Ti-doped Σ9 (114)[1-10] symmetric tilt grain boundary in bcc Mo (solute on the most highly compressed Mo site, 0.84 nm² of boundary per solute atom) was studied in r2SCAN meta-GGA (remark: this method missed its lab check), where its segregation energy from a substitutional site in bulk Mo (negative if bound) equals 0.42 eV.
Within DFT (PBEsol), interfacial F at coincident Mo(110)/TiN(001) (1 solute per 0.84 nm², 12:10 surface unit cell match, twist angle 26.2°, TiN strain -1.9% and -4.1%) (remark: not checked against measurements; an idealized interface, with no sites tried inside the TiN) is found to have a segregation energy from a substitutional site in bulk Mo (negative if bound) (most stable site) of -3.15 eV.
Cu at the Mo(110)/α-Al2O3(0001) coincidence interface with Al-terminated α-Al2O3 (energetically preferred interstitial site, solute coverage of one atom per 0.77 nm², surface unit cells matched 11:4, relative rotation 7.1°, 2.4% and -3.9% strain on Al2O3) was studied in r2SCAN meta-GGA (remark: not checked against measurements; an idealized interface, with no sites tried inside the Al2O3; the cell's two interfaces act on each other across the thin layer), where its segregation energy from a substitutional site in bulk Mo (negative if bound) equals -1.49 eV.
S at the coincidence interface of Mo(110) with β-Si3N4(0001) (substituting for Mo 1.0 Å from the interface plane, one solute atom per 1.05 nm², matched at 15:2 surface cells, rotated by 19.5°, Si3N4 strained by 3.6% and 1.5%) was studied in r2SCAN meta-GGA (remark: not checked against measurements; an idealized interface, with no sites tried inside the Si3N4), where its segregation energy from a substitutional site in bulk Mo (negative if bound) equals -1.40 eV.
Within DFT (PBEsol), Re at the coincidence interface of Mo(110) with N-terminated WC-type TaN(0001) (one solute atom per 1.05 nm², matched at 15:14 surface cells, rotated by 0.4°, TaN strained by 1.4% and -0.7%) (remark: not checked against measurements; an idealized interface, with no sites tried inside the TaN) is found to have a segregation energy from a substitutional site in bulk Mo (negative if bound) (most stable site) of -0.29 eV.